KIrV2O8 [C2/m] | r2SCAN | number of electrons in occupied 2p states per O atom: 4.8 | mean energy of the filled oxygen 2p states measured from the Fermi level: -3.50 eV
monoclinic intermetallic Ba3Sr2Ca2 [C2/m] | r2SCAN | Js: 0.002 T | DOS spin polarization at EF: 35 %
tetragonal ZrHfON2 [I4mm] | r2SCAN shifted to the HSE06 gap | long-wavelength limit of the optical refractive index n∞: 2.21 | optical permittivity ε_opt: 4.89 | refractive index at 589 nm: 2.31 | birefringence in the long-wavelength limit: 0.252 | refractive-index anisotropy at 589 nm: 0.334 | Abbe value: 14
hexagonal MgS (magnesium monosulfide) [P63mc] | r2SCAN | electron DOS effective mass: 0.28 m₀ | effective conduction band density of states (300 K): 3.7e+18 cm⁻³ | splitting between the lowest and second-lowest conduction bands: 0.54 eV | hole effective mass: 2.3 m₀ | hole density-of-states effective mass: 3.3 m₀ | NV (300 K): 1.5e+20 cm⁻³
tetragonal In4Sb3Se [I-42m] | r2SCAN+rVV10 | mean energy of the filled antimony 5p states measured from the Fermi level: -3.58 eV | number of electrons in occupied 4p states per Se atom: 4.4 | mean energy of the filled selenium 4p states measured from the Fermi level: -4.61 eV
monoclinic intermetallic YSc3Ni2 [C2/m] | r2SCAN | interband imaginary permittivity ε″ at 3 eV: 13 | interband imaginary permittivity ε″ at 5 eV: 6.5
orthorhombic PbLi2GeO4 [Pmn21] | r2SCAN | mean Bader charge on lithium atoms: 0.90 e | mean Bader charge on lead atoms: 1.34 e | mean Bader charge on germanium atoms: 2.40 e | mean Bader charge on oxygen atoms: -1.39 e
monoclinic C8H11FN6O7 [Cc] | r2SCAN+rVV10 | energy separation between the two highest valence bands: 0.00 eV
monoclinic Hf2Zr4In3N3 (hafnium zirconium indium nitride) [C2/c] | r2SCAN | distance between the nearest hafnium and nitrogen atoms: 2.23 angstrom | distance between the nearest zirconium and nitrogen atoms: 2.28 angstrom | distance between the nearest hafnium and indium atoms: 3.10 angstrom
tetragonal intermetallic Fe5ZnGa2 [I4/mmm] | r2SCAN | interband imaginary permittivity ε″ at 0.5 eV: 73 | interband imaginary permittivity ε″ at 0.75 eV: 59 | interband imaginary permittivity ε″ at 1 eV: 37 | interband imaginary permittivity ε″ at 1.25 eV: 31 | interband imaginary permittivity ε″ at 1.5 eV: 23 | interband imaginary permittivity ε″ at 2 eV: 19
monoclinic K5IO6 [C2/m] | r2SCAN | average electron effective mass: 0.54 m₀
Cs4HBr2F [P2/m] | r2SCAN+rVV10 | electron DOS effective mass: 0.67 m₀ | effective conduction band density of states (300 K): 1.4e+19 cm⁻³ | splitting between the lowest and second-lowest conduction bands: 0.38 eV | hole effective mass: 5.8 m₀ | hole density-of-states effective mass: 5.0 m₀ | NV (300 K): 2.8e+20 cm⁻³